At the r2SCAN+rVV10 level, the band of the O-C stretch of CH3 bonded to O (mixed with the Hf-O stretch of O bonded to C and Hf; the highest in wavenumber of 3 such; one mode per cell) at the reacting site after the step O-H* + Hf(OMe)4 → O-Hf(OMe)3* + MeOH on α-cristobalite SiO2(101) slab bearing 4.9 single silanols (≡Si-OH) per square nanometer of surface (1.6 nm² surface cell) (remark: the product may have lower forms) shows a mean length of the stretching bonds of 1.397 Å, a Cartesian force constant between the bond's two atoms (along the bond) of 23.3 eV/Å² and a share of the named motion in the band of 65 %.